Computed values

Within PBEsol, InGaAl2Sb4 (P1) (Cm order with 54% unlike pairs) is found to have an energy difference ΔE with respect to the Cm arrangement having 46% dissimilar-atom pairs of 1.702 meV per atom.